α-cristobalite SiO2(101) terminated by 4.9 non-geminal single silanol groups per nm², reaction O-H* + CrO2Cl2 → O-CrO2Cl* + HCl (first ligand exchange), 1.63 nm² cell / transition-state theory on RPBE//r2SCAN+rVV10 (remark: r2SCAN+rVV10 missed its lab check on barriers) / log rate (base 10, s⁻¹ per free site) with the gas at 1 Torr as the initial state, at 100 °C: -14.1 / log rate (base 10, s⁻¹ per free site) with the gas at 1 Torr as the initial state, at 200 °C: -11.1 / log rate (base 10, s⁻¹ per free site) with the gas at 1 Torr as the initial state, at 300 °C: -9.1 / log rate (base 10, s⁻¹ per free site) with the gas at 1 Torr as the initial state, at 400 °C: -7.7